First-principles data

1. melilite-type Be2Nd2SiO7, (100) surface plane, slab thickness = 3.7 Å: DFT (PBEsol) electron affinity 3.50 eV
2. AlB2-type ScZn2, (11-20) surface plane, slab thickness = 10.7 Å: hybrid DFT (HSE06) work function 4.22 eV
3. ordered InAs0.8Sb0.2 [Cm], neutral missing arsenic atom (V_As) (site 1 of 2), 30-atom cell, μi = μi(pure element): SevenNet-l3i5 (machine-learned potential) defect formation energy 1.69 eV
4. ZnInF5 [C2/c], neutral F vacancy (site 3 of 3), 28-atom cell: hybrid DFT (HSE06) theoretical widest gap near the Fermi level 3.385 eV, theoretical gap between filled and empty levels 1.042 eV, net spin moment of the cell 1 μB, largest spin moment on one atom 0.185 μB
5. TiMoSe4, As substituting for Se (next to 1 Mo and 2 Ti) in a sheet, 12.5% As: WC (remark: doubtful) work function 5.42 eV
6. Co2N, thin film exposing the (100) face, roughly 8 angstroms thick: vdW-DF3-opt2 density of states within about 0.2 eV of the Fermi level 1.081 states/eV per atom
7. TiRuRhZn [P4mm], neutral zinc-on-ruthenium antisite (Zn_Ru), 32-atom cell, μi = μi(pure element): r2SCAN+D3(BJ) defect formation energy 0.08 eV
8. ZrTiMoCu [F-43m], Ta substituting for Ti, 1 in 8: DFT (PBEsol) substitution energy 0.32 eV
9. ScTiTaO6 [P4_2nm], (100) surface plane, slab thickness = 4.7 Å: GAM ionization energy 7.74 eV
10. Nb5BGe3 [P6_3/mcm], antimony-for-germanium substitution (Sb_Ge), Sb doping level: 8.33%: r2SCAN-L density of states within about 0.4 eV of the Fermi level 0.520 states/eV per atom
11. Ca2Ag3In2 [C2/m]: rMS-RPBEl density of states within about 0.2 eV of the Fermi level 0.494 states/eV per atom
12. LaNi2GeN [C2/c]: DFT (PBEsol) density of states within about 0.4 eV of the Fermi level 0.653 states/eV per atom
13. PtPd2Te3Se3, freestanding sheet: hybrid DFT (HSE06) (remark: doubtful) ionization energy 4.98 eV
14. Pb3Sn2S4Se [Imm2], neutral Pb interstitial, 30-atom cell: DFT-LDA theoretical gap between filled and empty levels 0.000 eV
15. NbCo [P6_3/mmc], neutral missing niobium atom (V_Nb) (6-fold site), 36-atom host supercell: rev-vdW-DF2 density of states within about 0.4 eV of the Fermi level 1.207 states/eV per atom
16. PbO2 [Pnnm], fluorine-for-oxygen substitution (F_O), site fraction 1/16: SevenNet-0 (machine-learned potential) substitution energy -2.04 eV
17. Ti4AuInC2 [P-6m2]: PET-OMat-S (machine-learned potential) (remark: without LO-TO splitting) top optical phonon 622 cm-1
18. rock-salt HfN [Fm-3m], rhenium-for-hafnium substitution (Re_Hf), site fraction 1/16: optB86b-vdW density of states within about 0.4 eV of the Fermi level 0.314 states/eV per atom
19. Zr3W3N4 [C2]: r2SCAN+SOC density of states within about 0.4 eV of the Fermi level 0.426 states/eV per atom
20. YCuAl2 [C2/m], neutral missing aluminum atom (V_Al), 36-atom cell, μi = μi(pure element): DFT-LDA (remark: doubtful: it includes the strain energy of another functional's geometry) defect formation energy 2.29 eV
21. SrZnOTe [Cmc2_1]: MACE-MPA-0+D3(BJ) (machine-learned potential) lowest optical phonon at the zone centre (negative if imaginary) 32.76 cm⁻¹
22. SrCaSn [F-43m], (110) surface plane, slab thickness = 10.9 Å: HSEsol theoretical band gap 0.79 eV
23. InGaAsP [P1]: DFT (r2SCAN) energy of formation -0.34 eV/atom
24. Mg5Rh2Pt [Pbam], neutral rhodium-on-platinum antisite (Rh_Pt), 32-atom cell, μi = μi(pure element): PET-MAD-S 1.6 (machine-learned potential) defect formation energy 0.93 eV
25. MnBiO4 [I4_1/amd]: DFT (r2SCAN) volume 14.0 Å³/atom
26. Y4Au3Zn [P4/mmm], tin-for-zinc substitution (Sn_Zn), site fraction 1/4: DFT (r2SCAN) substitution energy -0.63 eV
27. Mg3TaPd4 [P4/mmm]: DFT (PBEsol) energy of formation -0.59 eV/atom
28. Ti6PdSb [Pm-3], magnesium-for-titanium substitution (Mg_Ti), Mg doping level: 4.17%: r2SCAN+SOC density of states within about 0.4 eV of the Fermi level 1.069 states/eV per atom
29. FeNiAu2 [P4mm], neutral missing gold atom (V_Au) (next to 8 Au, 1 Fe and 4 Ni), 32-atom host supercell: hybrid DFT (HSE06) density of states within about 0.4 eV of the Fermi level 0.321 states/eV per atom, spin polarisation near the Fermi level -31.49 %, largest spin moment on one atom 3.488 μB
30. Ag7AuAl2Sb [Cm]: hybrid DFT (HSE06) energy of formation -0.06 eV/atom
31. PdPtGe [P4/nmm], (100) surface plane, slab thickness = 9.6 Å: MS-B86bl (remark: doubtful: it includes the strain energy of another functional's geometry) surface energy 1.34 J/m2
32. Zn8SSe4Te3 [Pm], neutral missing zinc atom (V_Zn) (site 6 of 8), 32-atom cell, μi = μi(pure element): MACE-MPA-0+D3(BJ) (machine-learned potential) defect formation energy 2.51 eV